* vacancy-compensated Er-doped HfO2 in the antipolar Pbca structure, 6.25% Er on cation sites, 1.56% V_O on O sites, polar-phase (111) in-plane lattice, ε∥ = -2%, this phase in its lowest-energy epitaxial orientation, single quasirandom Hf30Er2O63 supercell: r2SCAN+rVV10 effective coordination of Er atoms 6.9, mean bond length around Er 2.257 Å, effective coordination of Hf atoms 6.7, mean bond length around Hf 2.113 Å, effective coordination of O atoms 3.4, mean bond length around O 2.118 Å